Computed values

Q: What does CCSD(T)//PBE0-D3(BJ) give for the gas-phase reaction RhBr2 → RhBr + Br (remark: not checked against measurements; spin-orbit coupling is treated only roughly; the program warned about an electronic state)?
A: The bond dissociation enthalpy at 298 K is 251.4 kJ/mol.